Task: estimate the rev-vdW-DF2 result for Al(CH3)2Cl on Cu(111).
Answer: shortest bond from adsorbate Al to surface Cu 2.67 Å, shortest bond from adsorbate Cl to surface Cu 2.41 Å, Al-C bond length within the adsorbate 1.98 Å and Al-Cl bond length within the adsorbate 2.28 Å

Q: What does rev-vdW-DF2 give for surface-bound Al(C2H5) on aluminum-terminated θ-CuAl2(001)?
A: The shortest bond from adsorbate Al to surface Cu is 2.50 Å, the shortest bond from adsorbate Al to surface Al is 2.66 Å, the Al-C bond length within the adsorbate is 2.00 Å, the C-H bond length within the adsorbate is 1.10 Å and the C-C bond length within the adsorbate is 1.53 Å.